K4LiBi11Fe12O38 in F-43m
functional: r2SCAN+rVV10
density: 6.55 g/cm³
energy above competing phases: 114 meV/atom
cohesive energy: 4.52 eV/atom

Nb12B2N5 in Cm, no spin
functional: DFT (r2SCAN)
density: 8.03 g/cm³
cohesive energy: 6.94 eV/atom
states at Fermi level: 0.378 per eV per atom

Ba2WPN5 in P-1
functional: DFT (r2SCAN)
density: 5.52 g/cm³
energy above competing phases: -47 meV/atom
cohesive energy: 5.43 eV/atom

rhombohedral As$_{2}$PoTe$_{2}$ in #166
functional: r2SCAN+D4
density: 6.98 g/cm³
energy above competing phases: 70 meV/atom